DFT results

r2SCAN meta-GGA predicts that Al5CuRe8 (P4mm, tetragonal) has a crystallographic density D_x of 14.24 g cm⁻³, an energy relative to the most stable decomposition products of 51 meV per atom, a cohesive energy (E_coh) of 6.13 eV per atom and a total DOS at the Fermi energy of 0.35 per eV per atom.
r²SCAN+rVV10 gives ZrCuTlSe3 (Cmcm, orthorhombic) a crystallographic density D_x of 7.04 g cm⁻³, an energy relative to the most stable decomposition products of -24 meV per atom and a cohesive energy (E_coh) of 4.45 eV per atom.
In experiments on TaRu (P4/mmm), the density is 14.83 g/cm³ (L1_0). r2SCAN meta-GGA predicts that TaRu (P4/mmm) has a crystallographic density D_x of 14.89 g cm⁻³, an energy relative to the most stable decomposition products of 76 meV per atom, a cohesive energy (E_coh) of 7.48 eV per atom and a total DOS at the Fermi energy of 0.92 per eV per atom.
r2SCAN meta-GGA gives BeAg2SiS4 (I-4, tetragonal) a crystallographic density D_x of 4.14 g cm⁻³, an energy relative to the most stable decomposition products of -3 meV per atom and a cohesive energy (E_coh) of 3.91 eV per atom.
r²SCAN+U predicts that Ta7Cu3O19 (P6_3/mcm, hexagonal) has a crystallographic density D_x of 8.85 g cm⁻³ and an energy relative to the most stable decomposition products of 35 meV per atom.
r2SCAN meta-GGA gives ordered La2Sn1.5Ge0.5O7 (R-3m, rhombohedral) a crystallographic density D_x of 6.71 g cm⁻³, an energy relative to the most stable decomposition products of 31 meV per atom and a cohesive energy (E_coh) of 5.92 eV per atom.
r2SCAN meta-GGA predicts that Nb3ScO6 (R32, rhombohedral) has a crystallographic density D_x of 5.80 g cm⁻³, an energy relative to the most stable decomposition products of 20 meV per atom and a cohesive energy (E_coh) of 6.96 eV per atom.
r2SCAN meta-GGA predicts that GdMgRuB6 (Pmma) has a crystallographic density D_x of 6.43 g cm⁻³, an energy relative to the most stable decomposition products of 40 meV per atom, a cohesive energy (E_coh) of 5.99 eV per atom and a total DOS at the Fermi energy of 0.21 per eV per atom.
r²SCAN+rVV10 gives ordered Ga2Ge0.5Si0.5Te (I-42m, tetragonal) a crystallographic density D_x of 5.11 g cm⁻³, an energy relative to the most stable decomposition products of 25 meV per atom and a cohesive energy (E_coh) of 3.44 eV per atom.
r2SCAN meta-GGA predicts that Zr4Mg5Y (Cmmm, orthorhombic) has a crystallographic density D_x of 3.98 g cm⁻³, an energy relative to the most stable decomposition products of 50 meV per atom, a cohesive energy (E_coh) of 3.54 eV per atom and a total DOS at the Fermi energy of 0.81 per eV per atom.
r2SCAN meta-GGA predicts that Zn7Cu11Pd2 (P4/mmm, tetragonal) has a crystallographic density D_x of 9.11 g cm⁻³, a cohesive energy (E_coh) of 3.23 eV per atom and a total DOS at the Fermi energy of 0.255 per eV per atom.
r²SCAN+rVV10 gives Se5S (C2) a crystallographic density D_x of 4.47 g cm⁻³, an energy relative to the most stable decomposition products of 18 meV per atom and a cohesive energy (E_coh) of 2.75 eV per atom.
r²SCAN+rVV10 predicts that BiMgSb2 (P2_1/m, monoclinic) has a crystallographic density D_x of 7.01 g cm⁻³, a cohesive energy (E_coh) of 2.56 eV per atom and a total DOS at the Fermi energy of 0.488 per eV per atom.
r2SCAN meta-GGA gives AlInY (P6_3/mmc, hexagonal) a crystallographic density D_x of 5.55 g cm⁻³, an energy relative to the most stable decomposition products of 52 meV per atom, a cohesive energy (E_coh) of 3.90 eV per atom and a total DOS at the Fermi energy of 0.38 per eV per atom.
r²SCAN+rVV10 predicts that BiHg2I (I-42d, tetragonal) has a crystallographic density D_x of 7.65 g cm⁻³, an energy relative to the most stable decomposition products of 177 meV per atom, a cohesive energy (E_coh) of 1.37 eV per atom and a total DOS at the Fermi energy of 0.02 per eV per atom.
Measurements on Sn (I41/amd) find a density of 7.3 g/cm³ (white tin (β, body-centred tetragonal)) and a cohesive energy of 303 kJ/mol (atomisation enthalpy). r2SCAN meta-GGA predicts that beta-Sn has a crystallographic density D_x of 7.15 g cm⁻³, an energy relative to the most stable decomposition products of 126 meV per atom, a cohesive energy (E_coh) of 3.13 eV per atom and a total DOS at the Fermi energy of 0.44 per eV per atom.
r2SCAN meta-GGA predicts that Li3BO (R-3m, rhombohedral) has a crystallographic density D_x of 1.77 g cm⁻³, an energy relative to the most stable decomposition products of 32 meV per atom, a cohesive energy (E_coh) of 4.01 eV per atom and a total DOS at the Fermi energy of 0.05 per eV per atom.
DFT (PBEsol) gives Ga6ON5 (P3m1) a crystallographic density D_x of 5.97 g cm⁻³, an energy relative to the most stable decomposition products of 120 meV per atom and a total DOS at the Fermi energy of 0.16 per eV per atom.
r2SCAN meta-GGA predicts that Zr3Ta2Ge3 (P63/mcm) has a crystallographic density D_x of 9.60 g cm⁻³, an energy relative to the most stable decomposition products of 34 meV per atom, a cohesive energy (E_coh) of 6.30 eV per atom and a total DOS at the Fermi energy of 0.54 per eV per atom.
r²SCAN+rVV10 predicts that SnInI3 (Pnma, orthorhombic) has a crystallographic density D_x of 5.19 g cm⁻³, an energy relative to the most stable decomposition products of 20 meV per atom and a cohesive energy (E_coh) of 2.60 eV per atom.
r²SCAN+rVV10 gives Ga3AsS3 (Cm, monoclinic) a crystallographic density D_x of 4.08 g cm⁻³, an energy relative to the most stable decomposition products of 25 meV per atom and a cohesive energy (E_coh) of 3.74 eV per atom.
DFT (PBEsol) predicts that Ga3Ge2As2 (Cm, monoclinic) has a crystallographic density D_x of 5.24 g cm⁻³ and a total DOS at the Fermi energy of 0.23 per eV per atom.
r2SCAN meta-GGA predicts that TiCuAl2 (P4/mmm) has a crystallographic density D_x of 4.75 g cm⁻³, an energy relative to the most stable decomposition products of -4 meV per atom, a cohesive energy (E_coh) of 4.35 eV per atom and a total DOS at the Fermi energy of 0.43 per eV per atom.
r2SCAN meta-GGA predicts that Ba2KSb2O7 (I4/mmm, tetragonal) has a crystallographic density D_x of 6.02 g cm⁻³, an energy relative to the most stable decomposition products of 78 meV per atom, a cohesive energy (E_coh) of 4.63 eV per atom and a total DOS at the Fermi energy of 0.09 per eV per atom.
r2SCAN meta-GGA predicts that Bi2SeS2 (Pnma, orthorhombic) has a crystallographic density D_x of 6.67 g cm⁻³, an energy relative to the most stable decomposition products of 11 meV per atom and a cohesive energy (E_coh) of 3.02 eV per atom.
r2SCAN meta-GGA predicts that LaGd4Y3O8Te2F4 (P4mm) has a crystallographic density D_x of 6.79 g cm⁻³ and an energy relative to the most stable decomposition products of 21 meV per atom.
r2SCAN meta-GGA predicts that Mg2Zr2WO12B2 (C2, monoclinic) has a crystallographic density D_x of 5.15 g cm⁻³ and a cohesive energy (E_coh) of 6.62 eV per atom.
r2SCAN meta-GGA gives Rh4Ru7Li (P-6m2, hexagonal) (no spin) a crystallographic density D_x of 11.50 g cm⁻³, a cohesive energy (E_coh) of 5.62 eV per atom and a total DOS at the Fermi energy of 0.937 per eV per atom.
In the lab, GaO2H (orthorhombic, Pnma) shows a density of 5.2 g/cm³. r²SCAN+U gives α-GaO2H (Pnma, orthorhombic) (no spin) a crystallographic density D_x of 5.20 g cm⁻³.
r2SCAN meta-GGA predicts that Sc4Y2SiS5 (Cmmm, orthorhombic) has a crystallographic density D_x of 3.86 g cm⁻³, an energy relative to the most stable decomposition products of 57 meV per atom, a cohesive energy (E_coh) of 5.57 eV per atom and a total DOS at the Fermi energy of 0.42 per eV per atom.
r²SCAN+rVV10 predicts that KMoO3 (Pm-3m) has a crystallographic density D_x of 5.09 g cm⁻³, an energy relative to the most stable decomposition products of -33 meV per atom, a cohesive energy (E_coh) of 5.39 eV per atom and a total DOS at the Fermi energy of 0.21 per eV per atom.
r2SCAN meta-GGA predicts that Ni4SiB (Pm, monoclinic) has a crystallographic density D_x of 7.82 g cm⁻³, an energy relative to the most stable decomposition products of 18 meV per atom, a cohesive energy (E_coh) of 5.31 eV per atom and a total DOS at the Fermi energy of 0.48 per eV per atom.